{"compound": "NaAlH4", "space_group": "I41/a", "system": "(101) surface, 4.5 Å film", "method": "GW (G0W0@PBEsol)", "remark": "doubtful", "calculated energy band gap [eV]": 8.37}
{"compound": "Zr2WMoS8", "space_group": "Pmm2", "system": "neutral F interstitial, 24-atom cell, from the pure elements", "method": "HSE06+D3(BJ)", "remark": "doubtful: it includes the strain energy of another functional's geometry", "formation energy E_f [eV]": -1.36}